Computed values

With r2SCAN+SOC, we obtain for polarite (Pd<sub>2</sub>PbBi) (r2SCAN-optimized geometry with lattice parameters b < a < c) a Sharvin conductance per unit area through the (111) plane of 0.341 ×10¹⁵ S/m².
Calculations on RhBi<sub>3</sub> (space group Pnma, no. 62) (r2SCAN-optimized geometry with lattice parameters b < a < c) with r2SCAN+SOC (remark: without dispersion, so weakly bound layers or chains may lie too far apart) yield a Sharvin conductance per unit area through the (001) plane of 0.191 ×10¹⁵ S/m², a Sharvin conductance per unit area through the (100) plane of 0.176 ×10¹⁵ S/m², a Sharvin conductance per unit area through the (010) plane of 0.408 ×10¹⁵ S/m², a Sharvin conductance per unit area through the (110) plane of 0.379 ×10¹⁵ S/m², a Sharvin conductance per unit area through the (101) plane of 0.191 ×10¹⁵ S/m² and a Sharvin conductance per unit area through the (011) plane of 0.387 ×10¹⁵ S/m².
Calculations on YOsB<sub>4</sub> (space group Pbam, no. 55) (crystal structure from r2SCAN, cell edges c, a, b in order of increasing length) with LAK yield a Sharvin conductance per unit area through the (111) plane of 0.237 ×10¹⁵ S/m².
With r2SCAN, we obtain for Rh<sub>5</sub>Si<sub>3</sub> (space group Pbam, no. 55) (crystal structure from r2SCAN, cell edges c, a, b in order of increasing length) a Sharvin conductance per unit area through the (111) plane of 0.428 ×10¹⁵ S/m².
With r2SCAN, we obtain for LaCu<sub>2</sub> (space group P6/mmm, no. 191) (remark: not checked against measurements) a Sharvin conductance per unit area through the (0001) plane of 0.508 ×10¹⁵ S/m², a Sharvin conductance per unit area through the (10-10) plane of 0.692 ×10¹⁵ S/m², a Sharvin conductance per unit area through the (11-20) plane of 0.717 ×10¹⁵ S/m², a Sharvin conductance per unit area through the (10-11) plane of 0.647 ×10¹⁵ S/m² and a mean ballistic G/A, averaged over all planes of 0.662 ×10¹⁵ S/m².
Calculations on zirconium thallium carbide (space group P6<sub>3</sub>/mmc, no. 194) (crystal structure from r2SCAN) with PBEsol yield a Sharvin conductance per unit area through the (0001) plane of 0.150 ×10¹⁵ S/m², a Sharvin conductance per unit area through the (10-10) plane of 0.421 ×10¹⁵ S/m², a Sharvin conductance per unit area through the (11-20) plane of 0.405 ×10¹⁵ S/m² and a Sharvin conductance per unit area through the (10-11) plane of 0.415 ×10¹⁵ S/m².
With HSE06, we obtain for Ti2Cu (space group I4/mmm) (r2SCAN structure) a Sharvin conductance per unit area through the (001) plane of 0.312 ×10¹⁵ S/m², a Sharvin conductance per unit area through the (100) plane of 0.449 ×10¹⁵ S/m², a Sharvin conductance per unit area through the (110) plane of 0.467 ×10¹⁵ S/m², a Sharvin conductance per unit area through the (101) plane of 0.441 ×10¹⁵ S/m² and a Sharvin conductance per unit area through the (111) plane of 0.464 ×10¹⁵ S/m².
Calculations on SrAl<sub>2</sub> (space group Imma, no. 74) (geometry optimized at the r²SCAN level, axis convention a < c < b) with HSE06 yield a Sharvin conductance per unit area through the (111) plane of 0.141 ×10¹⁵ S/m².
With PBEsol, we obtain for Li<sub>2</sub>MgIn (space group Fm-3m, no. 225) (crystal structure from r2SCAN) a Sharvin conductance per unit area through the (001) plane of 0.634 ×10¹⁵ S/m², a Sharvin conductance per unit area through the (110) plane of 0.658 ×10¹⁵ S/m² and a Sharvin conductance per unit area through the (111) plane of 0.681 ×10¹⁵ S/m².
With r2SCAN, we obtain for La<sub>3</sub>Pd<sub>4</sub>Ge<sub>4</sub> (space group Immm, no. 71) (r2SCAN-optimized geometry with lattice parameters a < b < c) a Sharvin conductance per unit area through the (111) plane of 0.472 ×10¹⁵ S/m².
With r2SCAN, we obtain for Heusler LiRhGa<sub>2</sub> (remark: not checked against measurements) a Sharvin conductance per unit area through the (001) plane of 0.932 ×10¹⁵ S/m², a Sharvin conductance per unit area through the (110) plane of 0.890 ×10¹⁵ S/m², a Sharvin conductance per unit area through the (111) plane of 0.924 ×10¹⁵ S/m² and a mean ballistic G/A, averaged over all planes of 0.915 ×10¹⁵ S/m².
With HSE06, we obtain for MgNi<sub>6</sub>Si<sub>6</sub> (space group P6/mmm, no. 191) (crystal structure from r2SCAN) a Sharvin conductance per unit area through the (0001) plane of 0.700 ×10¹⁵ S/m², a Sharvin conductance per unit area through the (10-10) plane of 0.356 ×10¹⁵ S/m², a Sharvin conductance per unit area through the (11-20) plane of 0.361 ×10¹⁵ S/m² and a Sharvin conductance per unit area through the (10-11) plane of 0.489 ×10¹⁵ S/m².
Calculations on Na<sub>3</sub>Hg<sub>2</sub> (space group P4<sub>2</sub>/mnm, no. 136) (crystal structure from r2SCAN) with HSE06 yield a Sharvin conductance per unit area through the (001) plane of 0.360 ×10¹⁵ S/m², a Sharvin conductance per unit area through the (100) plane of 0.216 ×10¹⁵ S/m², a Sharvin conductance per unit area through the (110) plane of 0.221 ×10¹⁵ S/m², a Sharvin conductance per unit area through the (101) plane of 0.324 ×10¹⁵ S/m² and a Sharvin conductance per unit area through the (111) plane of 0.302 ×10¹⁵ S/m².
Calculations on L12 ScGa<sub>3</sub> (space group Pm-3m, no. 221) with PBEsol (remark: not checked against measurements) yield a Sharvin conductance per unit area through the (001) plane of 0.828 ×10¹⁵ S/m², a Sharvin conductance per unit area through the (110) plane of 0.827 ×10¹⁵ S/m², a Sharvin conductance per unit area through the (111) plane of 0.807 ×10¹⁵ S/m² and a mean ballistic G/A, averaged over all planes of 0.826 ×10¹⁵ S/m².
With r2SCAN, we obtain for B33 ZrPd (geometry optimized at the r²SCAN level, axis convention a < c < b) (remark: the lattice has imaginary phonons at 295 K in one or more functionals) a Sharvin conductance per unit area through the (111) plane of 0.449 ×10¹⁵ S/m².
With r2SCAN, we obtain for YAuSi (space group P6<sub>3</sub>/mmc, no. 194) (crystal structure from r2SCAN) a Sharvin conductance per unit area through the (0001) plane of 0.383 ×10¹⁵ S/m², a Sharvin conductance per unit area through the (10-10) plane of 0.353 ×10¹⁵ S/m², a Sharvin conductance per unit area through the (11-20) plane of 0.347 ×10¹⁵ S/m² and a Sharvin conductance per unit area through the (10-11) plane of 0.362 ×10¹⁵ S/m².